Computed values

Calculations on an N atom (in C7H18NSi, which has no bond to the surface; bonded to H, 2 C and Si; donating an H bond to O) of reacted trimethyl(pyrrolidino)silane (turned into C7H18NSi (with H from the slab, with no bond to the surface)) on hydroxylated anatase TiO2(001) at a terminal OH coverage of 4.7 nm⁻² (surface concentration Γ = 0.78 nm⁻²) with HSE06 ΔSCF on r2SCAN+rVV10 geometries (remark: not checked against measurements; the real surface's full reconstruction is left out; other products may be lower) yield a core-level N 1s binding-energy shift (relative to N bonded to 2 C and Si in gaseous SiMe3(NC4H8)) of 3.09 eV. Calculations on an N atom (bonded to 2 H and N, and to Hf of the surface; donating an H bond to F; one of 2 alike) of intact adsorbed N2H4 on F-terminated monoclinic HfO2(001) (7.6 bridging F/nm²) (surface concentration Γ = 0.95 nm⁻²) with PBEsol ΔSCF on r2SCAN+rVV10 geometries (remark: not checked against measurements; one of several forms of this termination; the surface is metastable, as it has a lower form) yield a core-level N 1s binding-energy shift (relative to N bonded to 2 H and N in gaseous N2H4) of 1.06 eV. With RPBE ΔSCF on r2SCAN+rVV10 geometries, we obtain for an N atom (in C2H6N; bonded to 2 C, and to 2 W of the surface) of the adsorbed product of the step Ti(NMe2)4 → Ti(NMe2)3* + NMe2* on W(110), with half a layer of O in threefold hollows (2×1) (coverage 0.88 per nm²) (remark: not checked against measurements; the product may have lower forms) a core-level N 1s binding-energy shift (relative to N bonded to 2 C and Ti in gaseous Ti(NMe2)4, after adding the adsorbate-free surface's work function) of 0.67 eV. Calculations on an N atom (bonded to 2 Si at 1.63 to 1.65 Å with an angle of 118°; 2.8 Å from the defect's centre; 3.5 Å into the amorphous Si3N4 from the interface at the Ga face (0001) of GaN) at an N vacancy (charge 0; spin moment 1 μB; 5.1 Å into the amorphous Si3N4 from the interface at the Ga face (0001) of GaN) in a stack of Si3N4 on the polar faces of GaN with HSE06 ΔSCF (remark: atoms' shifts narrowly missed their lab check; one small model of the interface; the mean of any spin-split line; includes a wider rearrangement of the stack; atoms move off their sites; a lower structure may be missing) yield a core-level N 1s binding-energy shift (relative to the same atom without the defect) of -2.06 eV. Calculations on an N atom (bonded to 3 Si at 1.71 to 1.78 Å; 3.2 Å from the defect's centre; 0.8 Å into the amorphous SiO2 from the interface) at an N vacancy with added Cl (charge 0; 1.9 Å into the amorphous SiO2 from the interface) in a stack of SiO2-covered Si3N4 with HSE06 ΔSCF (remark: atoms' shifts narrowly missed their lab check; one small model of the interface; atoms move off their sites) yield a core-level N 1s binding-energy shift (relative to the same atom without the defect) of 1.10 eV. Calculations on the N–Zr complex (N(O)–Zr(Al)) in sapphire (Al2O3) (charge 0, atom: N with 3 Al at 1.84 to 1.94 Å and 1 Zr at 1.91 Å, part of the defect) with HSE06 ΔSCF on r2SCAN geometries (remark: such values missed their lab check) yield a core-level N 1s binding-energy shift (relative to N on O's site at charge -1) of 0.94 eV. With r2SCAN ΔSCF on r2SCAN+rVV10 geometries, we obtain for an N atom (in a molecule with no bond to the surface; bonded to 2 C and Si; accepting an H bond from N; one of 3 alike) of intact adsorbed SiH(NMe2)3 on NH2/NH-terminated β-Si3N4(0001) with 6.0 NH2 nm⁻² and 6.0 NH nm⁻² (surface concentration Γ = 0.67 nm⁻²) (remark: not checked against measurements) a core-level N 1s binding-energy shift (relative to N bonded to 2 C and Si in gaseous SiH(NMe2)3) of -0.56 eV, an initial-state part of the N 1s shift (relative to N bonded to 2 C and Si in gaseous SiH(NMe2)3) of 0.28 eV and a final-state (screening) part of the N 1s shift (relative to N bonded to 2 C and Si in gaseous SiH(NMe2)3) of -0.84 eV. Calculations on an N atom (bonded to 4 Ti at 2.05 to 2.12 Å and 1 Hf at 2.17 Å; 2.2 Å from the defect's centre; in the electrode's outer plane) at a Ti vacancy (in the electrode's outer plane) in a stack of TiN(001)/a-HfO2/TiN(001) stack with r2SCAN ΔSCF (remark: atoms' shifts narrowly missed their lab check; one small model of the interface; the stack has a lower, rebuilt form) yield a core-level N 1s binding-energy shift (relative to the same atom without the defect) of -0.74 eV. Calculations on an N atom (in C9H16HfN2; bonded to 2 C and Hf; accepting an H bond from O) of the adsorbed product of the step O-Hf(C5H5)(NMe2)2* + H → O-Hf(C5H5)(NMe2)(NMeCH2)* + H2 (earlier: HfCp(NMe2)3 binds at O-H and loses NMe2 as HNMe2) on OH-terminated α-cristobalite SiO2(101) bearing 4.9 single Si–OH groups per square nanometer (surface concentration Γ = 0.61 nm⁻²) with r2SCAN ΔSCF on r2SCAN+rVV10 geometries (remark: not checked against measurements; the product may have lower forms) yield a core-level N 1s binding-energy shift (relative to N bonded to 2 C and Hf in gaseous HfCp(NMe2)3, a mean over 3 such atoms) of 0.63 eV, an initial-state part of the N 1s shift (relative to N bonded to 2 C and Hf in gaseous HfCp(NMe2)3, a mean over 3 such atoms) of 1.14 eV and a final-state (screening) part of the N 1s shift (relative to N bonded to 2 C and Hf in gaseous HfCp(NMe2)3, a mean over 3 such atoms) of -0.51 eV. With HSE06 ΔSCF on r2SCAN+rVV10 geometries, we obtain for an N atom (bonded to 2 H and C, and to Ga of the surface; donating an H bond to O) of intact adsorbed aniline on adsorbate-free β-Ga2O3(010) (surface concentration Γ = 0.73 nm⁻²) (remark: not checked against measurements; the surface is metastable, as it has a lower form) a core-level N 1s binding-energy shift (relative to N bonded to 2 H and C in gaseous aniline) of 0.96 eV. With r2SCAN ΔSCF on r2SCAN+rVV10 geometries, we obtain for an N atom (bonded to 2 C and Hf; one of 2 alike) of intact adsorbed Hf(NEtMe)4 on Mo(110)-(2×1)-O (θ = 1/2, 3-fold hollow sites) (surface concentration Γ = 0.55 nm⁻²) (remark: not checked against measurements; at best metastable, as a reacted form is lower) a core-level N 1s binding-energy shift (relative to N bonded to 2 C and Hf in gaseous Hf(NEtMe)4, after adding the adsorbate-free surface's work function) of -0.35 eV, an initial-state part of the N 1s shift (relative to N bonded to 2 C and Hf in gaseous Hf(NEtMe)4, after adding the adsorbate-free surface's work function) of 1.22 eV and a final-state (screening) part of the N 1s shift (relative to N bonded to 2 C and Hf in gaseous Hf(NEtMe)4, after adding the adsorbate-free surface's work function) of -1.57 eV. With PBEsol ΔSCF on HSE06 geometries, we obtain for an N atom (bonded to 4 Ga at 1.91 to 1.97 Å; 2.4 Å from the defect's centre; 4.3 Å into the GaN from the interface at the Ga face (0001) of GaN) at interstitial H (charge -1; 2.9 Å into the GaN from the interface at the Ga face (0001) of GaN) in a stack of Al0.25Ga0.75N/GaN(0001) with the Al0.25Ga0.75N coherently strained to the substrate (remark: atoms' shifts narrowly missed their lab check; one small model of the interface; the alloy is an ordered stand-in) a core-level N 1s binding-energy shift (relative to the mean line inside the GaN without the defect) of -0.72 eV, an initial-state part of the N 1s shift (relative to the mean line inside the GaN without the defect) of -0.69 eV and a final-state (screening) part of the N 1s shift (relative to the mean line inside the GaN without the defect) of -0.03 eV. Calculations on an N atom (bonded to 2 C and Si, and to Si of the surface) of intact adsorbed SiH2(NEt2)2 on pristine (010) facet of Pnma NiSi (smallest lattice constant b) (surface concentration Γ = 0.44 nm⁻²) with PBEsol ΔSCF on r2SCAN+rVV10 geometries (remark: not checked against measurements; the thin slab distorts; the surface is metastable, as it has a lower form) yield a core-level N 1s binding-energy shift (relative to N bonded to 2 C and Si in gaseous SiH2(NEt2)2, after adding the adsorbate-free surface's work function) of 0.77 eV. Calculations on an N atom (bonded to 4 Ga at 1.90 to 2.00 Å; 2.3 Å from the defect's centre; 6.2 Å into the GaN from the interface at the N face (000-1) of GaN) at interstitial H (charge -1; 4.9 Å into the GaN from the interface at the N face (000-1) of GaN) in a stack of Al2SiO5 film on the GaN(0001) substrate with r2SCAN ΔSCF on HSE06 geometries (remark: atoms' shifts narrowly missed their lab check; one small model of the interface) yield a core-level N 1s binding-energy shift (relative to the same atom without the defect) of -0.61 eV. With r2SCAN ΔSCF on HSE06 geometries, we obtain for an N atom (bonded to 1 Ge at 1.78 Å and 3 Ga at 2.04 to 2.06 Å; bonded to the added Ge; 1.3 Å into the GaN from the interface at the Ga face (0001) of GaN) at a Ga dangling bond (backed by three N) with Ge in place of the Ga (charge +2; 1.2 Å into the GaN from the interface at the Ga face (0001) of GaN) in a stack of GaN capped with SiO2 on its polar surfaces (remark: atoms' shifts narrowly missed their lab check; one small model of the interface) a core-level N 1s binding-energy shift (relative to the same atom without the defect) of 1.97 eV. With RPBE ΔSCF on r2SCAN+rVV10 geometries, we obtain for an N atom (in C8H20N2Si; bonded to H, C and Si, and to Ir of the surface) of reacted SiH2(NHtBu)2 (split into C8H20N2Si (on Ir) and 2 × H (on Ir)) on bare Ir(111) slab (surface concentration Γ = 0.63 nm⁻²) (remark: not checked against measurements; other products may be lower) a core-level N 1s binding-energy shift (relative to N bonded to H, C and Si in gaseous SiH2(NHtBu)2, after adding the adsorbate-free surface's work function) of 0.30 eV. Calculations on an N atom (in C4H12HfN2; bonded to 2 C and Hf, and to Ga of the surface) of the adsorbed product of the step O-H* + O-Hf(NMe2)3* → (O)2Hf(NMe2)2* + HNMe2 (earlier: Hf(NMe2)4 binds at O-H and loses NMe2 as HNMe2) on amorphous InGaZnO4 bearing 6.9 OH groups per square nanometer (surface concentration Γ = 0.86 nm⁻²) with PBEsol ΔSCF on r2SCAN+rVV10 geometries (remark: not checked against measurements; one small patch, and a learned potential made the glass; the surface is metastable, as it has a lower form; the product may have lower forms) yield a core-level N 1s binding-energy shift (relative to N bonded to 2 C and Hf in gaseous Hf(NMe2)4) of 0.14 eV.